Computed values

| Crystal | System | Method | Remark | Result |
|---|---|---|---|---|
| CHC(O)O* on Ru(10-11) | - | optB88-vdW//rev-vdW-DF2 | the same calculation in rev-vdW-DF2 missed its lab check | formation energy E_f with respect to gaseous CH4, H2O and H2 1.97 eV |
| reaction Ni(CO)4* → Ni(CO)3* + CO* on Al/Ni-terminated NiAl(110) precovered with 2.1 C2H5 per nm² | surface cell area 0.94 nm² | optB88-vdW//rev-vdW-DF2 | the same calculation in rev-vdW-DF2 missed its lab check on clean surfaces' barriers; no saddle was found on the path | E_a,app along the proposed path (gas-phase reactant as reference) -1.46 eV |